Computed values

When intermetallic MnFePt6 (space group P4/mmm) is calculated with PBE, the density of states within about 0.2 eV of the Fermi level is 0.837 states/eV per atom, the spin polarisation near the Fermi level is 1.72 % and the largest spin moment on one atom is 3.827 μB. We ran WC on NaFeAs (space group P4/nmm) (+2% uniaxial strain along [001]) (remark: doubtful) and found that its density of states within about 0.2 eV of the Fermi level is 0.538 states/eV per atom, its energy relative to the unstrained cell is 1.390 meV/atom and its uniaxial stress, positive in tension is 0.980 GPa.